Computed values

crystal & system & method & angle between the c axis and the displacement of the defect Al atom [degrees] \\
\hline
ZnO & Ag-on-Zn substitution complexed with an Al-on-Zn substitution, charge +1, C1 symmetry, local vibrational mode: the 6th highest of 8, in a phonon gap & DFT (r2SCAN) & 81 \\